Simulation summary

[rev-vdW-DF2] Al(CH3)2Cl adsorbate on the Al3Sc(111) slab with mixed Al–Sc termination and a pre-existing adlayer of 8.6 CH3 units per nm², 1.16 nm² cell: intra-adsorbate Al–C bond length = 1.96 Å, intra-adsorbate Al–Cl bond length = 2.17 Å